formula  system  method  remark  defect diffusivity at 100 °C in charge state +1, as log10(D in cm²/s)  defect diffusivity at 200 °C in charge state +1, as log10(D in cm²/s)  defect diffusivity at 300 °C in charge state +1, as log10(D in cm²/s)  defect diffusivity at 400 °C in charge state +1, as log10(D in cm²/s)
interstitial hydrogen in low-density amorphous InGaZnO4 (5.24 g/cm³)  168-atom cell, configuration 6  HSE06 (relaxed in HSE06) + transition-state theory with r2SCAN prefactors  a learned potential made the glass; the activation energy is too high, to judge by measurements  -20.9  -16.8  -14.1  -12.2